At the HSE level, In4Al2NP5 (Pm, no. 6) (remark: doubtful: it includes the strain energy of another functional's geometry) shows a formation energy of -0.32 eV per atom.
According to r²SCAN, Sc2Se2Te (Immm, no. 71) has a formation energy of -1.78 eV per atom.
According to HSE, Al5NAs2Sb2 (R3m) has a formation energy of -0.27 eV per atom.
According to r²SCAN, Ba3Hf2S7 (I4/mmm, no. 139) has a formation energy of -2.21 eV per atom.
According to r²SCAN, C7H5Cl2NO2 (P-1) (remark: doubtful: it includes the strain energy of another functional's geometry) has a formation energy of -0.23 eV per atom.
According to LDA, Sr4Ir4Ga2SnGe (I4mm, no. 107) (remark: doubtful: it includes the strain energy of another functional's geometry) has a formation energy of -0.51 eV per atom.
According to GGA-PBEsol, GaSb3P3As (Pm, no. 6) has a formation energy of 0.03 eV per atom.
At the GGA-PBEsol level, Ti5Ga6 (Cmmm, no. 65) shows a formation energy of -0.45 eV per atom.